Computed values

Formula; Case; Method; Remark; Result
a-InGaZnO4 (cooling rate 270 K/ps); "O atom (bonded to 2 Ga and 1 Zn; 3.58 Å from the defect) at an O vacancy (charge +2; the missing O was bonded to 3 In and 1 Zn; nearest metals In at 1.8 Å, Zn at 2.2 Å, In at 2.4 Å, In at 2.6 Å and Zn at 3.3 Å)"; HSE06 on r²SCAN geometries; "such values missed their lab check; a learned potential made the glass; includes a lasting rearrangement of the glass"; quadrupole coupling C_Q of ¹⁷O 5.27 MHz
amorphous 1:1:2 indium-gallium-zinc oxide; "O atom (of a hydroxyl; neighbours Zn at 1.98 Å (which has 5 O), Zn at 2.05 Å (4 O), In at 2.33 Å (6 O); H at 1.002 Å; 1.0 Å from the defect) at interstitial H (charge +1; as a hydroxyl; nearest metals Zn at 2.2 Å, Zn at 2.4 Å, Zn at 2.5 Å, Ga at 2.5 Å and In at 2.7 Å)"; r2SCAN meta-GGA; "such values missed their lab check; a learned potential made the glass"; "quadrupole coupling C_Q of ¹⁷O -3.83 MHz; field-gradient asymmetry η 0.09"
a-In-Zn-O (cation ratio In:Zn = 5:1); "O atom (bonded to 3 In; 3.55 Å from the defect) at interstitial H (charge +1; as a hydroxyl; nearest metals In at 2.4 Å, Zn at 2.5 Å, In at 2.6 Å, Zn at 2.9 Å and In at 3.2 Å)"; LAK on r²SCAN geometries; "such values missed their lab check; a learned potential made the glass"; quadrupole coupling C_Q of ¹⁷O 5.38 MHz
amorphous 2:1:1 indium-gallium-zinc oxide; "O atom (bonded to 2 In and 1 Ga; 3.41 Å from the defect) at interstitial H (charge -1; as a hydroxyl; nearest metals Zn at 2.3 Å, In at 2.6 Å, In at 2.7 Å, In at 3.0 Å and In at 3.0 Å)"; HSE06 on r²SCAN geometries; "such values missed their lab check; a learned potential made the glass; it may ionize in a larger cell; metals trap two of the electrons, and in HSE06 such forms are almost never as stable as charge +1"; quadrupole coupling C_Q of ¹⁷O 5.54 MHz
amorphous 1:2:1 indium-gallium-zinc oxide; "O atom (bonded to 2 In and 1 Ga; 3.71 Å from the defect) at an O vacancy (charge +2; the missing O was bonded to 1 In and 2 Ga; nearest metals In at 1.8 Å, Ga at 1.9 Å, Ga at 2.2 Å, Ga at 3.5 Å and Zn at 3.7 Å)"; r2SCAN meta-GGA; "such values missed their lab check; a learned potential made the glass; includes a lasting rearrangement of the glass"; "quadrupole coupling C_Q of ¹⁷O 5.09 MHz; field-gradient asymmetry η 0.46"
amorphous In-Zn oxide (In:Zn = 1:3); "O atom (bonded to 1 In and 3 Zn; 3.01 Å from the defect) at an O vacancy (charge 0; the missing O was bonded to 1 In and 3 Zn; nearest metals In at 1.7 Å, Zn at 1.8 Å, Zn at 1.9 Å, Zn at 2.3 Å and Zn at 3.4 Å)"; r2SCAN meta-GGA; "such values missed their lab check; a learned potential made the glass"; "quadrupole coupling C_Q of ¹⁷O -2.30 MHz; field-gradient asymmetry η 0.83"
a-In-Ga-O (cation ratio In:Ga = 1:5); "O atom (bonded to 3 Ga; 2.76 Å from the defect) at an O vacancy (charge 0; the missing O was bonded to 3 Ga; nearest metals Ga at 1.5 Å, Ga at 1.6 Å, Ga at 2.3 Å, In at 3.1 Å and Ga at 3.4 Å)"; LAK on r²SCAN geometries; "such values missed their lab check; a learned potential made the glass"; quadrupole coupling C_Q of ¹⁷O 5.59 MHz
a-Ga-Zn-O (cation ratio Ga:Zn = 1:2); O atom (bonded to 2 Ga and 1 Zn at 1.83 to 1.97 Å), defect-free, melt-quenched sample 2; HSE06 on r²SCAN geometries; "such values missed their lab check; a learned potential made the glass"; quadrupole coupling C_Q of ¹⁷O 4.14 MHz
amorphous 1:3:2 indium-gallium-zinc oxide; O atom (bonded to 2 Ga and 1 Zn at 1.83 to 1.89 Å), defect-free, melt-quenched sample 4; r²SCAN with semicore states; "such values missed their lab check; a learned potential made the glass"; quadrupole coupling C_Q of ¹⁷O 5.23 MHz
amorphous 3:1:1 indium-gallium-zinc oxide; "O atom (bonded to 2 In and 1 Ga; 2.83 Å from the defect) at an O vacancy holding one H (charge +1; as H on metal; the missing O was bonded to 3 In and 1 Ga; nearest metals Ga at 2.0 Å, In at 2.3 Å, In at 2.4 Å, In at 2.5 Å and In at 2.9 Å)"; r2SCAN meta-GGA; "such values missed their lab check; a learned potential made the glass"; "quadrupole coupling C_Q of ¹⁷O 2.96 MHz; field-gradient asymmetry η 0.24"
am-In2O3; "O atom (bonded to 3 In; 3.10 Å from the defect) at an O vacancy (charge 0; the missing O was bonded to 4 In; nearest metals In at 2.0 Å, In at 2.0 Å, In at 2.4 Å, In at 2.7 Å and In at 4.0 Å)"; r2SCAN meta-GGA; "such values missed their lab check; a learned potential made the glass; it may ionize in a larger cell"; "quadrupole coupling C_Q of ¹⁷O 4.57 MHz; field-gradient asymmetry η 0.35"
amorphous 5:1:6 indium-gallium-zinc oxide; "O atom (bonded to 2 In and 1 Ga; 2.65 Å from the defect) at an O vacancy holding two H (charge 0; as two H on metals; the missing O was bonded to 3 In; nearest metals In at 2.0 Å, In at 2.4 Å, In at 2.5 Å, In at 2.6 Å and In at 3.1 Å)"; LAK on r²SCAN geometries; "such values missed their lab check; a learned potential made the glass; includes a lasting rearrangement of the glass"; quadrupole coupling C_Q of ¹⁷O 4.60 MHz